Calculated properties

| Crystal | Symmetry | Method | Result |
|---|---|---|---|
| BaSrPd4Ge2 | P-6m2 | DFT-r2SCAN | EFG V_zz (Ba) -17.6 ×10²¹ V/m²; EFG asymmetry (Ba) 0.00; unsigned quadrupole coupling constant (QCC) of Ba 100 MHz; highest Ba NQR frequency 50.1 MHz; EFG V_zz (Sr) -7.03 ×10²¹ V/m²; EFG asymmetry (Sr) 0.00 |
| LaRuGeO | P4/nmm | r2SCAN+rVV10 | unsigned quadrupole coupling constant (QCC) of Ru 95.3 MHz; highest Ru NQR frequency 28.6 MHz; EFG V_zz (Ge) 8.97 ×10²¹ V/m²; EFG asymmetry (Ge) 0.00; unsigned quadrupole coupling constant (QCC) of Ge 42.5 MHz; highest Ge NQR frequency 7.08 MHz |
| Mo2CuGa5 | P-4m2 | DFT-r2SCAN | 400–700 nm absorption cross section per volume of a sphere in water in the small-particle limit 6.5 μm²/μm³; 700–1350 nm absorption cross section per volume of a sphere in water in the small-particle limit 2.0 μm²/μm³ |
| Cr6C3N | R3 | DFT-r2SCAN | magnetic moment 0.30 μB per atom |
| NaIr(SO4)2 | C2/m | DFT-r2SCAN | E_coh with spin-orbit coupling 4.39 eV/atom |
| MgCoGeO4 | Imma | r2SCAN+U | O 2p electron count per atom (filled states) 5.2; band center ε_2p − E_VBM of occupied O states -3.89 eV |
| Sc6Co2Ge | Immm | DFT-r2SCAN | Ge 4p electron count per atom (filled states) 3.5; occupied Ge 4p band center relative to the Fermi level -2.64 eV |
| TlAgSrF6 | P42nm | DFT-r2SCAN | VB1–VB2 splitting 0.00 eV |
| ErPtSn | P-62m | DFT-r2SCAN | CIE 1976 lightness 76; color coordinate a* 1; b* value 7; CIELAB chroma 7 |
| CaPd6Ge4 | P-6m2 | DFT-r2SCAN | bulk modulus 142 GPa |
| CsIF2 | P63/mmc | DFT-r2SCAN | d_NN(I–F) 2.10 angstrom; d_NN(Cs–F) 3.03 angstrom |
| KAsBr4 | C2/c | DFT-HSE06 | calculated E_g (direct) 3.55 eV; calculated energy gap including spin-orbit interaction 3.49 eV |
| BaSb2O6 | Fddd | DFT-r2SCAN | ΔE_hull 51 meV/atom; cohesive energy E_c 4.71 eV/atom; D_calc 5.69 g/cc; energy of formation including the spin-orbit interaction -2.016 eV/atom |
| C2H7IN6 | Pna21 | r2SCAN+rVV10 | electron DOS effective mass 12 m0; electron effective density of states (Nc) at 300 K 1e+21 cm⁻³; CB1–CB2 separation 0.00 eV; hole effective mass m_p* 3.2 m0; density of states effective mass of holes 7.1 m0; valence-band effective DOS at 300 K 4.8e+20 cm⁻³ |
| V9Mo2 | C2/m | DFT-r2SCAN | mean atomic volume 13.7 Å³/atom |
| Mg5Pd10Si16 | F-43m | DFT-r2SCAN | 400–700 nm absorption cross section per volume of a sphere in water in the small-particle limit 10 μm²/μm³; 700–1350 nm absorption cross section per volume of a sphere in water in the small-particle limit 3.4 μm²/μm³ |
| Np2O5Cl4 | P-1 | r2SCAN shifted to the HSE06 gap + SOC | calculated absorption onset energy minus bandgap 0.09 eV; photon energy at which the direct absorption coefficient reaches 10 μm⁻¹ 2.17 eV; ideal solar conversion efficiency of a 0.5 micron thick PV cell without phonon-assisted absorption 22.4 % |
| Ni8As | I4/mmm | DFT-r2SCAN | C11 350 GPa; C12 107 GPa; C13 167 GPa; C33 284 GPa; C44 114 GPa; C66 46.9 GPa |
| V5Mo4Ni | P4/mmm | DFT-r2SCAN | J_s 0.13 T; spin polarization at E_F 14 % |
| Mn3Cr3Sb2O16 | Cm | r2SCAN+U | D_calc 5.13 g/cc |
| Cs3Y2BiSe6 | C2/m | r2SCAN+rVV10 | formation energy -1.67 eV/atom |
| MnTaO4 | P-1 | GW (G0W0 from r2SCAN) | calculated E_g (direct) 2.35 eV; calculated energy gap including spin-orbit interaction 2.32 eV; quasiparticle weight at the valence band maximum 0.71; quasiparticle weight at the conduction band minimum 0.71 |
| KMoO3F | P21/m | DFT-r2SCAN | K 3p electron count per atom (filled states) 6.0; band center ε_3p − E_VBM of occupied K states -10.15 eV; Mo 4d electron count per atom (filled states) 3.3; band center ε_4d − E_VBM of occupied Mo states -3.62 eV; O 2p electron count per atom (filled states) 4.7; band center ε_2p − E_VBM of occupied O states -1.91 eV |
| Ba3Ga2 | Cmmm | DFT-r2SCAN | modulus of elasticity in shear 9.2 GPa; Young's modulus of elasticity 23.6 GPa; Poisson's coefficient ν 0.28; D_calc 4.54 g/cc; modulus of hydrostatic compression 17.5 GPa; Ranganathan–Ostoja-Starzewski anisotropy index 1.9 |
| BaCu2F8 | I422 | DFT-r2SCAN | average Bader volume of Ba 24.9 Å^3; average Bader volume of Cu 9.4 Å^3; average Bader volume of F 15.5 Å^3 |
| Rb2PaW3O12 | R-3m | DFT-r2SCAN | d_NN(W–O) 1.91 angstrom; d_NN(Pa–O) 2.18 angstrom; d_NN(Rb–O) 3.16 angstrom |
| Na2PbTeO6 | Pnn2 | DFT-r2SCAN | EFG V_zz (Pb) -17.7 ×10²¹ V/m²; EFG asymmetry (Pb) 0.23; EFG V_zz (Te) -6.58 ×10²¹ V/m²; EFG asymmetry (Te) 0.01 |
| Tl2Cu3(AsF6)F6 | R-3m | DFT-HSE06 | largest unsigned sphere-projected magnetic moment among copper sites 0.56 μ_B |
| Zr5NbN6 | C2/m | DFT-r2SCAN | CIE 1976 lightness 94; color coordinate a* -2; b* value 8; CIELAB chroma 8 |
| Y3MgNi2 | P4/mmm | DFT-r2SCAN | bandwidth of hyperbolic dispersion 0.00 eV; mean interband ε″ (800–2500 nm) 24 |
| Fr2CrAs2 | Ibam | r2SCAN+rVV10 | Cr 3d contribution to N(E_F) in states per eV per Cr atom 0.96; As 4s contribution to N(E_F) in states per eV per As atom 0.005; As 4p contribution to N(E_F) in states per eV per As atom 1.01 |
| WPdPt6 | P4/mmm | DFT-r2SCAN | 400–700 nm absorption cross section per volume of a sphere in water in the small-particle limit 9.0 μm²/μm³; 700–1350 nm absorption cross section per volume of a sphere in water in the small-particle limit 2.0 μm²/μm³ |